formula	case	theory	remark	dE_f/dε_∥ ((001) biaxial strain, tension positive, charge state -1, E_F = E_VBM) [meV/%]	strain sensitivity of the charged-state formation energy at the VBM, q = -1, uniaxial tensile stress along [100], signed per unit tensile strain [meV/%]
baddeleyite-type hafnium oxide	pair made of Nb replacing Hf and Sc replacing Hf, most favourable atomic arrangement for each defect charge	HSEsol	the supercell may bias an open shell's anisotropy; not checked against measurements	18	-43